DFT results

Within HSE06, Sc₄RuCo (space group I422) (under an applied pressure of 2 GPa) is found to have a V/N of 19 Å³ per atom.
Bi₂RuCoO₆ (space group C2/m) was studied in PBEsol, where its average of the 6 shortest interatomic distances from the Co site equals 1.928 Å.
Within PBEsol, LiAgPb₂S₃ (space group Cm) (in the NaLiPb₂S₃ lattice) is found to have a Debye characteristic temperature from elastic data of 175.0 K and a reciprocal of the direction-averaged inverse hole effective mass of 1.003 m_e.
CdSe (cadmium(II) selenide) (space group Cmcm) was studied in rev-vdW-DF2, where its near-Fermi-level density of states (DOS, window half-width ≈ 0.2 eV) equals 0.077 states/eV per atom.
Within r2SCAN+SOC, NaUO₄ (space group R3̄m) (under biaxial strain of +2.4% in the (0001) plane) is found to have a near-Fermi-level density of states (DOS, window half-width ≈ 0.2 eV) of 0.262 states/eV per atom, a strain energy of 14.01 meV/atom and a mean in-plane stress σ∥ (positive = tensile) of 6.708 GPa.
Within r2SCAN, W₂Ru₅Cu (space group Amm2) is found to have a compression modulus of 314 GPa.
CrSbO4 (space group Cmmm) was studied in PBEsol, where its formation energy from the elements equals -1.7 eV atom⁻¹.
MnNbZn4 (space group F-43m) (on the lattice of TiNbZn4) was studied in SCAN, where its near-Fermi-level density of states (DOS, window half-width ≈ 0.2 eV) equals 0.395 states/eV per atom, its spin polarization P close to the Fermi level equals 29.60 % and its maximum site-projected spin moment equals 3.596 μ_B.
Experimentally, PdNiF6 (LiSbF6 type, R-3) has a saturation moment per atom of 0.177 μB (4.2 K, magnetization vs 1/H). Within LDA, PdNiF₆ (space group R3̄) (magnetic moments in a 90° spiral) is found to have a magnetic moment per atom of 0.0 μ_B/atom.
Within LDA, Ca2H3Br (space group P-3m1) is found to have a V/N of 14 Å³ per atom.
Within r2SCAN+SOC, Ba5ZnCd5 (space group Amm2) is found to have a near-Fermi-level density of states (DOS, window half-width ≈ 0.4 eV) of 0.866 states/eV per atom.
Pt₅Ge₂Si₃ (space group P2/m) (under an applied pressure of 4.5 GPa) was studied in PBEsol, where its calculated bandgap equals 0.0 eV.
Ti₂SiCrC₄ (space group P3m1) was studied in MACE-MPA-0 (machine-learned potential), where its compression modulus equals 155 GPa.
Ba₂CuFeO₃S (space group P4/nmm) (under biaxial strain of -1.2% in the (100) plane) was studied in r2SCAN, where its magnetic moment per atom equals 0.6 μ_B/atom.
Within PBEsol, Co₇Ag (space group P6̄m2) is found to have a near-Fermi-level density of states (DOS, window half-width ≈ 0.2 eV) of 0.744 states/eV per atom, a spin polarization P close to the Fermi level of -58.40 % and a maximum site-projected spin moment of 1.636 μ_B.
Within PBEsol, Mg₂NbO₃ (space group P3̄m1) is found to have a V/N of 10 Å³ per atom.
Within PBEsol, Sr₂TeSeV₄O₁₆ (space group C2/m) (under uniaxial strain of +1.5% in the [100] direction) is found to have a calculated direct gap Eg,dir of 1.740 eV.
Within r2SCAN, Zn2AgGaSe4 (space group Amm2) is found to have a V/N of 24 Å³ per atom.
Within HSE06, SrPb₅Te₆ (space group C2/m) is found to have a volumetric mass density of 7.435 g/cc, an average nearest-neighbor distance of 3.253 Å, a lattice constant a of 8.024 Å, a lattice parameter b of 13.90 Å, a lattice parameter c of 8.024 Å and a lattice parameter β (conventional cell) of 109.5 degrees.
Within r2SCAN, NaLiRaSnS4 (space group I-4) (remark: doubtful) is found to have a reciprocal of the direction-averaged inverse hole effective mass of 1.515 m_e.
Within HSE06, Fe3N (space group P6322) (spins parallel) is found to have a calculated bandgap of 0.0 eV.
Within r2SCAN, Ti6Ge2Ta (space group P-62m) is found to have a V/N of 17 Å³ per atom.
Within rev-vdW-DF2, HfSnSe₄ (space group P3̄m1) (under biaxial strain of +1% in the (0001) plane) (remark: without LO-TO splitting) is found to have a highest optical phonon frequency at Γ of 248 cm-1.
In experiments on CaO (phase not stated), the electron mass is 0.68 m_e (700 to 800 K, polaron, Hall mobility). CaO (space group Pm-3m) was studied in HSE06, where its me* equals 0.59 m_e.